First-principles data

LAK on r2SCAN geometries run on amorphous Ga2O3, Ga atom (bonded to 6 O; 2.65 Å from the defect) at interstitial H (charge +1; as a hydroxyl; nearest metals Ga at 2.3 Å, Ga at 2.6 Å, Ga at 2.7 Å, Ga at 2.8 Å and Ga at 2.9 Å) (remark: such values missed their lab check; a learned potential made the glass; includes a lasting rearrangement of the glass) finished: ⁷¹Ga QCC (C_Q) = 10.3 MHz
CCSD(T)//ωB97X-D3(BJ) run on electron-attachment-induced fragmentation of vapor-phase HfF3 into HfF2⁻ and neutral F (remark: not checked against measurements) finished: thermochemical reaction threshold ΔE(0 K) = 5.78 eV
optB88-vdW//r2SCAN+rVV10 run on amorphous Al2O3 with 7.2×10¹⁴ OH/cm², MoO2Br2 adsorbed on a full inhibitor layer of (dimethylamino)trimethylsilane (bound by SiMe3(NMe2) + H* → SiC3H9* + C2H7N; 2.7 per nm²), less one molecule per cell,, lateral cell area: 1.11 nm² (remark: not checked against measurements; one patch of a glass that a learned potential made; the slab has a lower form) finished: molecular adsorption energy, E(surface + molecule) − E(surface) − E(molecule) = -1.47 eV
LDA run on rutile TiO2 with 2 Al for Ti and 1 O vacancy in 12 formula units, lowest arrangement found, stress-free (remark: not checked against measurements) finished: energy relative to 0.833 rutile TiO2 + 0.083 corundum Al2O3 = 154.9 meV per formula unit
r2SCAN+rVV10 run on Si(100)-(2×1) fully terminated by H–Si–Si–OH dimers, all oriented the same way along the row, reaction O-H* + InMe3 → O-InMe2* + CH4 (first ligand exchange), periodic cell with a 1.18 nm² cross section (remark: its k-points omit Γ, so the gap may be too wide) finished: lowest unoccupied orbital energy of the slab on the vacuum scale after the step, once any gaseous product has left = -3.16 eV
HISS run on O_i defect in amorphous In-Ga-Zn oxide, cation ratio In:Ga:Zn = 1:2:1, at a site where it rests at charge 0 as a peroxide ion, with O bonded to Ga at 1.91 Å, Zn at 1.94 Å, and O bonded to Ga at 1.87 Å, Fermi level at the conduction band minimum, against ½O2 (remark: a learned potential made the glass; not checked against measurements, and a related check on crystals missed; one site in one model) finished: defect formation energy E^f[X^q] for q = 0 = 0.85 eV, defect formation energy E^f[X^q] for q = -2 = -2.22 eV
PBEsol ΔSCF on r2SCAN geometries run on InGaZnO4 (space group P2/m), W on In's site next to a vacancy of Zn, Ga and Zn ordered in rows, charge +1, on the In site with 6 O at 2.17 to 2.23 Å, atom: O with 2 Ga at 1.83 to 1.84 Å and 1 Zn at 2.15 Å, 2.1 Å from the defect (remark: such values missed their lab check) finished: O 1s XPS chemical shift vs. the equivalent site in the defect-free crystal = -0.65 eV, O 1s core-level shift with respect to the site-averaged pristine bulk value = -0.39 eV
transition-state theory on rev-vdW-DF2//r2SCAN+rVV10 run on amorphous Ta2O5 with 4.7 OH per nm², reaction O-H* + HfCl4 → O-HfCl3* + HCl at a full inhibitor layer of butylphosphonic acid (bound by BuPO3H2 + OH* → PC4H10O3* + H2O; 4.7 per nm²), less one molecule per cell,, 1.27 nm² cell, gas at 10 Pa (remark: not checked against measurements; an unconfirmed saddle; one patch of a glass that a learned potential made; the reference layer relaxed to a lower form; the slab has a lower form; with estimated vibrations) finished: base-10 logarithm of the per-site net rate in s⁻¹ at 150 °C, assuming no competing reactions = -11.7, base-10 logarithm of the per-site net rate in s⁻¹ at 250 °C, assuming no competing reactions = -7.4, base-10 logarithm of the per-site net rate in s⁻¹ at 350 °C, assuming no competing reactions = -6.1
ωB97M-V/SMD//B3LYP-D4 with no outer waters and a literature proton hydration energy run on aqueous equilibrium [GeCl3(OH)2]⁻ + Cl⁻ + H⁺ ⇌ [GeCl4(OH)(H2O)]⁻ (remark: not checked against measurements, and ωB97M-V/SMD's mean absolute error on binding constants is 8.1 log units) finished: log K value for the reaction at 25 °C = -3.0, standard free energy of reaction (ΔG°_r, 25 °C) = 17.1 kJ/mol
optB88-vdW//rev-vdW-DF2 run on the reaction CCHO* → CCO* + H* on Ru(10-15) (remark: not checked against measurements) finished: ΔE_rxn (species adsorbed separately) = 0.14 eV
scalar-relativistic r2SCAN run on isolated system of one neutral magnesium atom and one neutral lanthanum atom, collision treated classically, repulsive wall only, lowest state found, as a function of relative translational energy (remark: not checked against measurements) finished: σm at 100 eV = 4.30 Å², σm at 300 eV = 2.35 Å², σm at 1000 eV = 1.17 Å², σm at 3000 eV = 0.555 Å²
G₀W₀@r2SCAN + r2SCAN+rVV10 relaxation energies run on monoclinic As2Te3, tin substituting for arsenic, at the 4i position with 6 Te nearest neighbours at 2.87 Å on average (remark: spin-orbit coupling matters here, and is left out; a charge may not be stable; not converged with the cell's size; not checked against measurements) finished: ε(+1/0) − Ev = 0.40 eV, ε(0/-1) − Ev = 0.42 eV
r2SCAN+rVV10//rev-vdW-DF2 run on the reaction N2H4* + Cl* → NH2NH* + HCl* on W(110) (remark: not checked against measurements) finished: ΔE_rxn (species adsorbed separately) = 1.15 eV
r²SCAN run on AlCo (space group Pm-3m), boron interstitial defect, B at its preferred site, with 2 Co and 4 Al in its coordination shell (remark: run without spin, though r2SCAN would give the crystal moments; rough, from a coarse k-mesh) finished: V_rel = 12.5 Å^3
harmonic transition-state theory on RPBE//rev-vdW-DF2 run on elementary step SiHCl3* → SiCl3* + H* on NiSi(111) (Ni/Si termination, Si precoverage 2.6 nm⁻²), simulation cell of 1.16 nm² in the surface plane (remark: may be too fast, as any rise to the separated fragments isn't counted) finished: log10 of the probability of reaction per surface impingement from the gas at 300 °C = -12.8
PBE0-D3(BJ)/SMD//B3LYP-D4 run on aqueous oxidation of the Ge-Si bond of Ge(SiH3)(OH)2-SiH3 (a cluster model of SiGe) by peracetic acid with HF, 1 mol dm⁻³ preassociated etchant, 3 further water molecules treated explicitly, oxidation in more than one elementary step (remark: this method missed its lab check) finished: ΔG of the reactant complex vs. separated reactants (25 °C) = 16.1 kJ/mol, Gibbs free energy of the first transition state (Si-O bond formation) relative to the separated reactants at 25 °C = 76.1 kJ/mol, ΔG (separated reactants → intermediate, bond uncleaved, T = 25 °C) = 62.2 kJ/mol, Gibbs energy of the second transition state relative to the separated reactants (Ge-O forms, Ge-Si breaks, O-O breaks and H transfer, 25 °C) = 65.1 kJ/mol, Gibbs free energy of the product complex relative to the separated reactants at 25 °C = -431.5 kJ/mol
LAK on r2SCAN geometries run on F-43m phase of SiGe with Tl-for-Si substitution at 6.25% of the Si positions (doping level 1.5×10²¹ cm⁻³), non-SOC calculation, ordered alloy host at its undoped r2SCAN lattice constants, periodic neutral impurity array (remark: not checked against measurements) finished: root-mean-square matrix element for hole scattering by dopants, multiplied by the cell volume, at wavevector transfer 0.80 Å⁻¹ and 0.36 eV from the band edge = 180 eV Å³
LDA run on Ruddlesden–Popper (RP) compound Ca2TiO4, (001) thin film, 0% biaxial epitaxial strain, Pbca symmetry (remark: not checked against measurements) finished: ΔE_strain relative to the unstrained structure = 0.1 meV per formula unit, mean in-plane stress (positive for tension) = 0.0 GPa
HSE06 on r2SCAN+rVV10 geometries run on ZrO2 (polar orthorhombic Pca2₁) doped with Ni on 3.12% of the cation sublattice and charge-balanced by vacancies on 1.56% of O sites, zero stress, single Zr31NiO63 SQS, lowest-energy unconstrained switching path found, 32 f.u. reversed (remark: not checked against measurements; its saddle is one of uniform reversal) finished: ferroelectric switching barrier = 31.7 meV per formula unit
HSE06 on r2SCAN geometries (VASP) run on SiC (space group P63mc), Pb on Si's site at the single Shockley stacking fault (3,1) on (0001), 4H polytype, Zhdanov numbers counted towards the Si face, charge 0, relative to its hexagonal site in the bulk (remark: not checked against measurements) finished: relative energy of the site in a cubic-stacked layer 0.9 Å from the fault centre towards the anion-terminated face = 0.050 eV, site energy at 1.6 Å from the fault center toward the cation face (hexagonal stacking) = 0.001 eV
r2SCAN+rVV10//rev-vdW-DF2 run on dissociation of adsorbed NH into adsorbed H and N on NH-covered Rh(111) (precoverage 6.0 nm⁻²), simulation cell of 1.01 nm² in the surface plane (remark: the same calculation in rev-vdW-DF2 missed its lab check on clean surfaces' barriers; the layer rearranges into a higher form than its reference, and a lower one may exist; the slab's lower magnetic state isn't used) finished: activation barrier relative to the adsorbed reactant = 1.19 eV, activation energy of the reverse reaction from the separately adsorbed products = 1.17 eV, change in apparent activation energy relative to the clean surface, both measured from the gas phase = 0.69 eV
rev-vdW-DF2 run on adsorbed AlI on Al/Sc-terminated Al3Sc(111) (remark: this method missed its lab check on binding energies) finished: G_ads (harmonic), 10 Pa, 200 °C = -0.89 eV, G_ads (harmonic), 10 Pa, 300 °C = -0.64 eV, G_ads (harmonic), 10 Pa, 400 °C = -0.40 eV
GGA-PBEsol run on Th solute at the Σ9(114)[1-10] STGB in fcc Ir, 1 solute atom per 1.25 nm² (remark: only its sign in r2SCAN was checked against measurements; the parted cell's thin grains changed as it relaxed) finished: effect of solute on work of separation, per solute atom, Rice-Wang (positive = cohesion-enhancing, negative = embrittling), without solute rearrangement to other surface sites = -1.03 eV
r2SCAN+rVV10 run on wurtzite AlN with La on 4.17% of the cation sites, stress-free, one quasi-random Al46La2N48 cell (remark: not checked against measurements) finished: unit-cell edge length a = 3.138 angstrom, unit-cell parameter c = 5.030 angstrom